Calculations on a short-circuited Al(111)/wurtzite GaN(0001)/Al(111) capacitor (8 cation planes thick, fcc Al strained to fit the film, single domain) with PBEsol with a finer k-mesh on r2SCAN+rVV10 geometries (remark: the same calculation in HSE06 missed its lab check; an electrode reconstructed; an interface reacted; sensitive to the k-mesh; in GaN, electron barriers came out too high and hole barriers too low) yield a conduction-band offset from the electrode Fermi level (P away from the interface) of 0.56 eV, an n-type Schottky barrier with polarisation pointing towards the interface of 0.57 eV, a Φ_p (P pointing away from the interface) of 1.36 eV and a Φ_p (P pointing toward the interface) of 1.35 eV.
Calculations on a short-circuited Pd(111)/wurtzite GaN(0001)/Pd(111) capacitor (film thickness 8 cation planes, face-centered cubic palladium strained in-plane to match the film, atomically sharp interfaces, single-domain state) with PBEsol on r2SCAN+rVV10 geometries (remark: the same calculation in HSE06 missed its lab check; in GaN, electron barriers came out too high and hole barriers too low) yield a conduction-band offset from the electrode Fermi level (P away from the interface) of 1.25 eV, an n-type Schottky barrier with polarisation pointing towards the interface of 1.03 eV, a Φ_p (P pointing away from the interface) of 0.67 eV and a Φ_p (P pointing toward the interface) of 0.89 eV.
Calculations on a ferroelectric Pca2_1 Hf₀.₅Zr₀.₅O₂(111) film sandwiched between Ru(0001) electrodes under short-circuit conditions (6 cation planes thick, ordered alloy, at +1% biaxial strain, hcp Ru strained to fit the film, abrupt single-domain model, polarization counted from cubic fluorite) with PBEsol with a finer k-mesh on r2SCAN+rVV10 geometries (remark: the same calculation in HSE06 missed its lab check) yield a conduction-band offset from the electrode Fermi level (P away from the interface) of 1.56 eV, an n-type Schottky barrier with polarisation pointing towards the interface of 1.74 eV, a Φ_p (P pointing away from the interface) of 2.42 eV and a Φ_p (P pointing toward the interface) of 2.24 eV.
With self-consistent HSE06 on r2SCAN+rVV10 geometries, we obtain for a short-circuited WN(0001)/ZrO₂(001)/WN(0001) capacitor with a polar Pca2_1 film and N-terminated electrodes (8 cation layers, mismatch taken up by straining the NiAs-type WN, abrupt interfaces, no domain walls, P = 0 taken at cubic fluorite) (remark: the same calculation in HSE06 missed its lab check; the electrode is strained by up to 6.8%; an electrode reconstructed; a hybrid is unreliable in the metal) a conduction-band offset from the electrode Fermi level (P away from the interface) of 1.78 eV, an n-type Schottky barrier with polarisation pointing towards the interface of 3.53 eV, a Φ_p (P pointing away from the interface) of 3.80 eV and a Φ_p (P pointing toward the interface) of 2.05 eV.
Calculations on a short-circuited metal-ferroelectric-metal capacitor of P4mm PbTiO₃(001) with SrO-terminated SrRuO₃(001) as the metal (17 cation planes thick, ending in TiO2, cubic perovskite SrRuO3 strained to fit the film, abrupt single-domain model, with Al in place of all the outermost cations at its top interface, polarized toward the top interface, reached by spontaneous reversal from the opposite polarity) with RPBE on r2SCAN+rVV10 geometries (remark: the same calculation in HSE06 missed its lab check; sensitive to spin; carriers spilled into the film in r2SCAN+rVV10, so barriers and fields reflect a pinned band edge, not the interface) yield a conduction-band offset from the electrode Fermi level (P away from the interface) of 1.73 eV, an n-type Schottky barrier with polarisation pointing towards the interface of 0.81 eV, a Φ_p (P pointing away from the interface) of 0.02 eV and a Φ_p (P pointing toward the interface) of 0.94 eV.
With r2SCAN+rVV10, we obtain for a ferroelectric Pca2_1 Hf₀.₅Zr₀.₅O₂(001) film sandwiched between W(110) electrodes under short-circuit conditions (8 cation layers thick, ordered alloy, bcc W strained to match the film, abrupt interfaces, single domain, polarization relative to cubic fluorite, 1/2 extra F per outermost cation at the top interface, P pointing away from that interface) (remark: the same calculation in HSE06 missed its lab check) a conduction-band offset from the electrode Fermi level (P away from the interface) of 1.47 eV, an n-type Schottky barrier with polarisation pointing towards the interface of 1.90 eV, a Φ_p (P pointing away from the interface) of 3.15 eV and a Φ_p (P pointing toward the interface) of 2.72 eV.
Calculations on a shorted capacitor of polar (Pca21) Hf0.5Zr0.5O2 (001) between N-ended MoN(0001) electrodes (8 cation planes thick, ordered alloy, NiAs-type MoN strained to fit the film, abrupt single-domain model, polarization counted from cubic fluorite) with HSE06 band edges on the r2SCAN+rVV10 line-up (remark: this method missed its lab check; the electrode is strained by up to 8.1%; an electrode reconstructed) yield a conduction-band offset from the electrode Fermi level (P away from the interface) of 3.05 eV, an n-type Schottky barrier with polarisation pointing towards the interface of 3.40 eV, a Φ_p (P pointing away from the interface) of 2.74 eV and a Φ_p (P pointing toward the interface) of 2.39 eV.
Calculations on a short-circuited metal-ferroelectric-metal capacitor of P4mm KNbO₃(001) with SrO-terminated SrVO₃(001) as the metal (abrupt interfaces, cubic-phase perovskite SrVO₃ strained to match a single-domain, NbO₂-terminated film of 17 cation planes) with HSE06 band edges on the r2SCAN+rVV10 line-up (remark: this method missed its lab check; sensitive to the k-mesh; carriers spilled into the film in r2SCAN+rVV10, so barriers and fields reflect a pinned band edge, not the interface) yield a conduction-band offset from the electrode Fermi level (P away from the interface) of -0.03 eV, an n-type Schottky barrier with polarisation pointing towards the interface of -0.14 eV, a Φ_p (P pointing away from the interface) of 2.94 eV and a Φ_p (P pointing toward the interface) of 3.05 eV.
Calculations on a hexagonal wurtzite Al₀.₆₇Sc₀.₃₃N(0001) slab between the Ti-terminated (111) surfaces of two TiN electrodes shorted together (6 cation layers thick, ordered alloy with minority cations in zigzag chains, rock-salt TiN strained to match the film, abrupt interfaces, single domain) with PBEsol on r2SCAN+rVV10 geometries (remark: the same calculation in HSE06 missed its lab check; the electrode is strained by up to 5.6%; the film is so thin that its interfaces distort its middle; a band edge may be pinned at the Fermi level) yield a conduction-band offset from the electrode Fermi level (P away from the interface) of 0.23 eV, an n-type Schottky barrier with polarisation pointing towards the interface of 1.50 eV, a Φ_p (P pointing away from the interface) of 2.53 eV and a Φ_p (P pointing toward the interface) of 1.27 eV.
Calculations on a hexagonal wurtzite GaN(0001) slab between the N-terminated (111) surfaces of two NbN electrodes shorted together (MFM stack with abrupt interfaces, single-domain FE of 8 cation layers, rock-salt-phase NbN strained to the FE lattice) with RPBE on r2SCAN+rVV10 geometries (remark: the same calculation in HSE06 missed its lab check; in GaN, electron barriers came out too high and hole barriers too low) yield a conduction-band offset from the electrode Fermi level (P away from the interface) of 1.30 eV, an n-type Schottky barrier with polarisation pointing towards the interface of 0.94 eV, a Φ_p (P pointing away from the interface) of 0.73 eV and a Φ_p (P pointing toward the interface) of 1.09 eV.
With PBEsol on r2SCAN+rVV10 geometries, we obtain for a metal-ferroelectric-metal stack of (111)-oriented Pca2_1 ZrO₂ and W(111) electrodes at zero bias (6 cation layers thick, bcc W strained to match the film, single domain with abrupt interfaces, polarization relative to cubic fluorite) (remark: the same calculation in HSE06 missed its lab check; the electrode is strained by up to 7.2%) a conduction-band offset from the electrode Fermi level (P away from the interface) of 0.68 eV, an n-type Schottky barrier with polarisation pointing towards the interface of 0.83 eV, a Φ_p (P pointing away from the interface) of 3.18 eV and a Φ_p (P pointing toward the interface) of 3.03 eV.
With PBEsol on r2SCAN+rVV10 geometries, we obtain for a shorted capacitor of polar (Pca21) HfO2 (001) between Mo(110) electrodes (6 cation planes thick, bcc Mo strained to fit the film, abrupt single-domain model, polarization counted from cubic fluorite) (remark: the same calculation in HSE06 missed its lab check; the film is so thin that its interfaces distort its middle) a conduction-band offset from the electrode Fermi level (P away from the interface) of 1.71 eV, an n-type Schottky barrier with polarisation pointing towards the interface of 1.90 eV, a Φ_p (P pointing away from the interface) of 2.73 eV and a Φ_p (P pointing toward the interface) of 2.54 eV.
Calculations on a short-circuited W(111)/wurtzite AlN(0001)/W(111) capacitor (monodomain ferroelectric 8 cation layers thick, bcc W strained to be commensurate with it, sharp interfaces) with TASK on r2SCAN+rVV10 geometries (remark: the same calculation in HSE06 missed its lab check) yield a conduction-band offset from the electrode Fermi level (P away from the interface) of 3.60 eV, an n-type Schottky barrier with polarisation pointing towards the interface of 3.31 eV, a Φ_p (P pointing away from the interface) of 2.40 eV and a Φ_p (P pointing toward the interface) of 2.69 eV.
Calculations on a short-circuited metal-ferroelectric-metal stack of orthorhombic Pca2_1 HfO₂(001) with LaO-terminated LaNiO₃(001) on both sides (8 cation planes thick, cubic perovskite LaNiO3 strained to fit the film, abrupt single-domain model, polarization counted from cubic fluorite) with LDA on r2SCAN+rVV10 geometries (remark: the same calculation in HSE06 missed its lab check; the electrode is strained by up to 6.6%; an electrode reconstructed) yield a conduction-band offset from the electrode Fermi level (P away from the interface) of 2.96 eV, an n-type Schottky barrier with polarisation pointing towards the interface of 2.66 eV, a Φ_p (P pointing away from the interface) of 1.30 eV and a Φ_p (P pointing toward the interface) of 1.60 eV.
With r2SCAN+rVV10, we obtain for a ferroelectric Pca2_1 ZrO₂(001) film sandwiched between Mo(110) electrodes under short-circuit conditions (8 cation layers thick, bcc Mo strained to match the film, single domain with abrupt interfaces, polarization relative to cubic fluorite) (remark: the same calculation in HSE06 missed its lab check) a conduction-band offset from the electrode Fermi level (P away from the interface) of 1.48 eV, an n-type Schottky barrier with polarisation pointing towards the interface of 1.28 eV, a Φ_p (P pointing away from the interface) of 2.93 eV and a Φ_p (P pointing toward the interface) of 3.13 eV.
With RPBE on r2SCAN+rVV10 geometries, we obtain for a short-circuited NbN(110)/Hf₀.₅Zr₀.₅O₂(001)/NbN(110) capacitor with a ferroelectric Pca2_1 film (NaCl-type NbN strained onto a cation-ordered film of 8 cation planes, sharp-interface monodomain model, polarization relative to the cubic CaF₂-type structure) (remark: the same calculation in HSE06 missed its lab check) a conduction-band offset from the electrode Fermi level (P away from the interface) of 1.62 eV, an n-type Schottky barrier with polarisation pointing towards the interface of 0.37 eV, a Φ_p (P pointing away from the interface) of 2.52 eV and a Φ_p (P pointing toward the interface) of 3.77 eV.
Calculations on a BaTiO₃(001) thin-film capacitor (polar tetragonal P4mm phase) with TiN(001) electrodes at zero bias (short circuit) (17 cation planes thick, ending in BaO, rock-salt TiN strained to fit the film, abrupt single-domain model) with spin-polarized r2SCAN+rVV10 on geometries relaxed without spin (remark: the same calculation in HSE06 missed its lab check; the electrode is strained by up to 6.1%; carriers spilled into the film in r2SCAN+rVV10, so barriers and fields reflect a pinned band edge, not the interface) yield a conduction-band offset from the electrode Fermi level (P away from the interface) of -0.46 eV, an n-type Schottky barrier with polarisation pointing towards the interface of 0.00 eV, a Φ_p (P pointing away from the interface) of 2.69 eV and a Φ_p (P pointing toward the interface) of 2.23 eV.
With TASK on r2SCAN+rVV10 geometries, we obtain for a shorted capacitor of tetragonal (P4mm) KNbO3 (001) between IrO2-ended SrIrO3(001) electrodes (17 cation planes thick, ending in KO, cubic perovskite SrIrO3 strained to fit the film, abrupt single-domain model) (remark: the same calculation in HSE06 missed its lab check; sensitive to spin) a conduction-band offset from the electrode Fermi level (P away from the interface) of 1.64 eV, an n-type Schottky barrier with polarisation pointing towards the interface of 0.63 eV, a Φ_p (P pointing away from the interface) of 0.80 eV and a Φ_p (P pointing toward the interface) of 1.80 eV.
Calculations on a short-circuited TiB₂(0001)/HfO₂(001)/TiB₂(0001) capacitor with a polar Pca2_1 film and B-terminated electrodes (8 cation layers, mismatch taken up by straining the AlB₂-type TiB₂, abrupt interfaces, no domain walls, P = 0 taken at cubic fluorite) with PBEsol with a finer k-mesh on r2SCAN+rVV10 geometries (remark: the same calculation in HSE06 missed its lab check) yield a conduction-band offset from the electrode Fermi level (P away from the interface) of 2.18 eV, an n-type Schottky barrier with polarisation pointing towards the interface of 2.65 eV, a Φ_p (P pointing away from the interface) of 2.30 eV and a Φ_p (P pointing toward the interface) of 1.83 eV.
With PBEsol on r2SCAN+rVV10 geometries, we obtain for a short-circuited metal-ferroelectric-metal capacitor of P4mm PbZr₀.₅Ti₀.₅O₃(001) with SrO-terminated SrRuO₃(001) as the metal (17 cation planes thick, ending in (Zr,Ti)O2, ordered alloy, cubic perovskite SrRuO3 strained to fit the film, abrupt single-domain model) (remark: the same calculation in HSE06 missed its lab check; sensitive to spin; a band edge is near the Fermi level in r2SCAN+rVV10, so carriers may spill into the film) a conduction-band offset from the electrode Fermi level (P away from the interface) of 1.81 eV, an n-type Schottky barrier with polarisation pointing towards the interface of -0.02 eV, a Φ_p (P pointing away from the interface) of 0.62 eV and a Φ_p (P pointing toward the interface) of 2.45 eV.
Calculations on a short-circuited TiN(111)/ZrO₂(001)/TiN(111) capacitor with a polar Pca2_1 film and Ti-terminated electrodes (d = 8 cation planes, B1-phase TiN strained to be commensurate with the film, one domain, abrupt junctions, P referred to the cubic fluorite parent phase) with spin-polarized r2SCAN+rVV10 on geometries relaxed without spin (remark: the same calculation in HSE06 missed its lab check; a band edge is near the Fermi level in r2SCAN+rVV10, so carriers may spill into the film) yield a conduction-band offset from the electrode Fermi level (P away from the interface) of 0.81 eV, an n-type Schottky barrier with polarisation pointing towards the interface of 0.24 eV, a Φ_p (P pointing away from the interface) of 3.63 eV and a Φ_p (P pointing toward the interface) of 4.20 eV.
With spin-polarized r2SCAN+rVV10 on geometries relaxed without spin, we obtain for a hexagonal wurtzite Al₀.₆₇Sc₀.₃₃N(0001) slab between the V-terminated (111) surfaces of two VN electrodes shorted together (8 cation layers thick, ordered alloy with minority cations in zigzag chains, rock-salt VN strained to match the film, abrupt interfaces, single domain) (remark: the same calculation in HSE06 missed its lab check; an electrode reconstructed) a conduction-band offset from the electrode Fermi level (P away from the interface) of 0.74 eV, an n-type Schottky barrier with polarisation pointing towards the interface of 1.61 eV, a Φ_p (P pointing away from the interface) of 2.59 eV and a Φ_p (P pointing toward the interface) of 1.71 eV.
Calculations on a short-circuited capacitor of orthorhombic Pca2_1 Hf₀.₅Zr₀.₅O₂(001) with TaN(001) electrodes (NaCl-type TaN strained onto a cation-ordered film of 8 cation planes, sharp-interface monodomain model, polarization relative to the cubic CaF₂-type structure) with TASK on r2SCAN+rVV10 geometries (remark: the same calculation in HSE06 missed its lab check; the electrode is strained by up to 6.9%) yield a conduction-band offset from the electrode Fermi level (P away from the interface) of 1.64 eV, an n-type Schottky barrier with polarisation pointing towards the interface of 1.19 eV, a Φ_p (P pointing away from the interface) of 3.69 eV and a Φ_p (P pointing toward the interface) of 4.14 eV.
Calculations on a shorted capacitor of polar (Pca21) HfO2 (001) between Ta-ended TaN(111) electrodes (8 cation planes thick, rock-salt TaN strained to fit the film, abrupt single-domain model, polarization counted from cubic fluorite) with TASK on r2SCAN+rVV10 geometries (remark: the same calculation in HSE06 missed its lab check; an electrode reconstructed) yield a conduction-band offset from the electrode Fermi level (P away from the interface) of 1.65 eV, an n-type Schottky barrier with polarisation pointing towards the interface of 2.38 eV, a Φ_p (P pointing away from the interface) of 4.23 eV and a Φ_p (P pointing toward the interface) of 3.49 eV.
Calculations on ferroelectric t-BaTiO₃(001) (P4mm) between (001)-oriented aluminum plates with no voltage across them (17 cation planes thick, ending in TiO2, fcc Al strained to fit the film, abrupt single-domain model) with spin-polarized r2SCAN+rVV10 on geometries relaxed without spin (remark: the same calculation in HSE06 missed its lab check; carriers spilled into the film in r2SCAN+rVV10, so barriers and fields reflect a pinned band edge, not the interface) yield a conduction-band offset from the electrode Fermi level (P away from the interface) of -0.22 eV, an n-type Schottky barrier with polarisation pointing towards the interface of -0.21 eV, a Φ_p (P pointing away from the interface) of 2.43 eV and a Φ_p (P pointing toward the interface) of 2.42 eV.
With TASK on r2SCAN+rVV10 geometries, we obtain for a short-circuited RuAl(110)/HfO₂(001)/RuAl(110) capacitor with a ferroelectric Pca2_1 film (8 cation layers, mismatch taken up by straining the CsCl-type RuAl, abrupt interfaces, no domain walls, P = 0 taken at cubic fluorite) (remark: the same calculation in HSE06 missed its lab check) a conduction-band offset from the electrode Fermi level (P away from the interface) of 2.35 eV, an n-type Schottky barrier with polarisation pointing towards the interface of 2.84 eV, a Φ_p (P pointing away from the interface) of 3.53 eV and a Φ_p (P pointing toward the interface) of 3.04 eV.
Calculations on a shorted capacitor of tetragonal (P4mm) BaTiO3 (001) between Rh(001) electrodes (17 cation planes thick, ending in TiO2, fcc Rh strained to fit the film, abrupt single-domain model) with HSE06 band edges on the r2SCAN+rVV10 line-up (remark: this method missed its lab check; carriers spilled into the film in r2SCAN+rVV10, so barriers and fields reflect a pinned band edge, not the interface) yield a conduction-band offset from the electrode Fermi level (P away from the interface) of 0.74 eV, an n-type Schottky barrier with polarisation pointing towards the interface of 0.09 eV, a Φ_p (P pointing away from the interface) of 2.58 eV and a Φ_p (P pointing toward the interface) of 3.23 eV.
Calculations on ferroelectric t-BaTiO₃(001) (P4mm) between (001)-oriented iridium plates with no voltage across them (16 cation planes thick, ending in TiO2 below and BaO above, fcc Ir strained to fit the film, abrupt single-domain model, polarized away from the top interface) with LDA on r2SCAN+rVV10 geometries (remark: the same calculation in HSE06 missed its lab check; carriers spilled into the film in r2SCAN+rVV10, so barriers and fields reflect a pinned band edge, not the interface) yield a conduction-band offset from the electrode Fermi level (P away from the interface) of -0.11 eV, an n-type Schottky barrier with polarisation pointing towards the interface of -0.25 eV, a Φ_p (P pointing away from the interface) of 1.88 eV and a Φ_p (P pointing toward the interface) of 2.02 eV.
With r2SCAN+rVV10, we obtain for a wurtzite-phase Al₀.₇₅Sc₀.₂₅N (0001) layer between two grounded Co (0001) contacts (8 cation layers thick, ordered alloy with zigzag minority-cation chains, hcp Co strained to match the film, single domain, abrupt interfaces) (remark: the same calculation in HSE06 missed its lab check; an electrode reconstructed) a conduction-band offset from the electrode Fermi level (P away from the interface) of 1.98 eV, an n-type Schottky barrier with polarisation pointing towards the interface of 2.33 eV, a Φ_p (P pointing away from the interface) of 2.16 eV and a Φ_p (P pointing toward the interface) of 1.82 eV.
Calculations on a hexagonal wurtzite AlN(0001) slab between the O-terminated (101) surfaces of two IrO₂ electrodes shorted together (8-cation-layer single-domain film, rutile-type IrO₂ coherently strained to it) with r2SCAN+rVV10 (remark: the same calculation in HSE06 missed its lab check; an electrode reconstructed; an interface reacted) yield a conduction-band offset from the electrode Fermi level (P away from the interface) of 3.45 eV, an n-type Schottky barrier with polarisation pointing towards the interface of 3.04 eV, a Φ_p (P pointing away from the interface) of 1.46 eV and a Φ_p (P pointing toward the interface) of 1.87 eV.
Calculations on a hexagonal wurtzite GaN(0001) slab between the N-terminated (111) surfaces of two TiN electrodes shorted together (MFM stack with abrupt interfaces, single-domain FE of 8 cation layers, rock-salt-phase TiN strained to the FE lattice) with HSE06 band edges on the r2SCAN+rVV10 line-up (remark: this method missed its lab check; the electrode is strained by up to 6.6%; an electrode reconstructed; sensitive to the k-mesh; in GaN, electron barriers came out too high and hole barriers too low) yield a conduction-band offset from the electrode Fermi level (P away from the interface) of 1.46 eV, an n-type Schottky barrier with polarisation pointing towards the interface of 1.35 eV, a Φ_p (P pointing away from the interface) of 1.82 eV and a Φ_p (P pointing toward the interface) of 1.92 eV.
Calculations on ferroelectric t-PbTiO₃(001) (P4mm) between (001)-oriented palladium plates with no voltage across them (16 cation planes thick, ending in TiO2 below and PbO above, fcc Pd strained to fit the film, abrupt single-domain model, polarized toward the top interface) with PBEsol with a finer k-mesh on r2SCAN+rVV10 geometries (remark: the same calculation in HSE06 missed its lab check) yield a conduction-band offset from the electrode Fermi level (P away from the interface) of 0.95 eV, an n-type Schottky barrier with polarisation pointing towards the interface of 0.50 eV, a Φ_p (P pointing away from the interface) of 0.72 eV and a Φ_p (P pointing toward the interface) of 1.18 eV.